[HSE06] CaNi2LiZn2 (P-3m1): density of states within about 0.2 eV of the Fermi energy = 0.370 states/eV per atom
[PBEsol+DMFT] hexagonal Zr3Ti3Ga2P (P-62m): largest screened d-shell local moment in the paramagnetic phase = 0.150 μB, largest equal-time local magnetic moment of any d shell = 1.632 μB, mass enhancement m*/m = 1.115
[r²SCAN] Ca4HgO5 (I4/m), on the lattice of Cd4HgO5 (remark: without LO-TO splitting): maximum zone-center phonon frequency (no LO-TO splitting) = 421 1/cm
[SOGGA] tetragonal Ti3In (P4/mmm): cell volume per atom = 17.5 Å3/atom
[GGA-PBEsol] orthorhombic aluminum orthoarsenate (AlAsO4) (Cmmm): electron band mass = 0.30 m_e
[HSE06] tetragonal YCoZnAl2 (I4mm): calculated E_gap = 0.00 eV
[r2SCAN+SOC] tetragonal CdHg4Se4Te (I-4m2) (remark: doubtful: it includes the strain energy of another functional's geometry): E_form = -0.36 eV atom⁻¹
[MACE-MPA-0+D3(BJ) (machine-learned potential)] AlAsSnSe (P3m1): elastic stiffness coefficient c44 = 9.23 GPa, polycrystalline Poisson's ratio ν (Hill average) = 0.243
[HSE12s] tetragonal Sc3GaN4 (I4/mmm): calculated minimum vertical band gap = 1.799 eV
[HISS] cubic Ni3Pb (Pm-3m): calculated E_gap = 0.00 eV
[PET-OMat-S (machine-learned potential)] cubic TaNi2 (Fd-3m): E_form = -0.22 eV atom⁻¹
[GGA-PBEsol] monoclinic RbAuClF2 (C2/m): calculated E_gap = 1.22 eV
[PBEsol on HSE06 bands + SOC] orthorhombic GaAl2P2N (Imm2): isotropic average of the electron mobility at T = 300 K = 620.5 cm² V⁻¹ s⁻¹, μh (300 K, directional average) = 111.4 cm² V⁻¹ s⁻¹
[GAM] tetragonal Cu2CaGeTe4 (I-42m): calculated minimum vertical band gap = 0.564 eV
[SCAN] Cs2LiAlCl6 (Fm-3m) (remark: doubtful: it includes the strain energy of another functional's geometry): E_form = -2.11 eV atom⁻¹
[GGA-PBEsol] tetragonal BaMg2AgGa (I4mm) (remark: doubtful: it relaxed to a cell whose proportions differ from the given one's by over 8%; without LO-TO splitting): maximum zone-center phonon frequency (no LO-TO splitting) = 227 1/cm
[LDA] CrGeS2 (R-3m) (remark: not the ground state): density of states within about 0.2 eV of the Fermi energy = 0.647 states/eV per atom, mean magnitude of the group velocity on the Fermi surface = 3.350 10⁵ m/s, spin polarization near the Fermi level = 67.59 %, highest spin moment of any atom = 2.637 μB
[r²SCAN] trigonal Ge3P4 (P31c): highest zone-center phonon frequency of the computed cell = 406.0 1/cm
[HSE06] triclinic Ga4Se2TeS3 (P1): calculated E_gap = 1.65 eV
[mTASK] ZnAl2S4 (P-42m): calculated E_gap = 4.83 eV [experimental value: ZnAl2S4 (spinel, Fd-3m): band gap = 3.42 eV]
[HSE06] hexagonal PtNi5 (P-6m2), (0001) plane strained biaxially by -1.5% (remark: doubtful): cell volume per atom = 12.3 Å3/atom
[HSE06] YScAuAg (P4mm): calculated E_gap = 0.00 eV
[SCAN] rhombohedral CdAl4As4Te (R3m): calculated minimum vertical band gap = 1.105 eV
[HSE06] trigonal Cd3Hg3Se5Te (P3m1), (10-10) plane strained biaxially by -0.5%: calculated E_gap = 0.00 eV
[HSE03] FrPtF6 (R-3m), -1% biaxial strain in the (0001) plane (remark: doubtful: the cell isn't fully relaxed): density of states within about 0.2 eV of the Fermi energy = 0.690 states/eV per atom, E_strain = 0.266 meV per atom, average in-plane stress (σxx + σyy)/2 (tensile > 0) = -0.015 GPa
[r²SCAN] hexagonal RbAuI2 (P63/mmc): E_form = -0.96 eV atom⁻¹
[r2SCAN0] monoclinic Cs3RbAu2P2 (Pm), (001) plane strained biaxially by +1.5%: calculated minimum vertical band gap = 2.297 eV
[GGA-PBEsol] monoclinic InBiS2 (C2/m), under 2 GPa pressure: cell volume per atom = 24.5 Å3/atom
[r²SCAN] tetragonal Ca2AgSn (P4/mmm): ρ0 × λ (∥ c) = 41.80 10⁻¹⁶ Ω m²
[r2SCAN-L] hexagonal CaLa3 (P-6m2) (remark: doubtful): mean magnitude of the group velocity on the Fermi surface = 1.801 10⁵ m/s
[SevenNet-l3i5 (machine-learned potential)] tetragonal YCoSi (P4/nmm): E_form = -0.77 eV atom⁻¹
[PET-OMat-S (machine-learned potential)] orthorhombic Mo2RhNi (Pmmm): bulk modulus B = 244 GPa